Crystal  System  Functional  Remark  ¹⁷O quadrupolar coupling constant C_Q [MHz]
amorphous InGaZnO4 (cooled at 270 K/ps)  O atom (bonded to 1 In and 2 Ga; 2.82 Å from the defect) at an O vacancy holding one H (charge +1; as H on metal; the missing O was bonded to 2 In, 1 Ga and 1 Zn; nearest metals Ga at 1.8 Å, Zn at 2.2 Å, In at 2.6 Å, In at 2.8 Å and Ga at 3.3 Å)  LAK on r2SCAN geometries  such values missed their lab check; a learned potential made the glass; the sign means little, as η is near 1  -4.82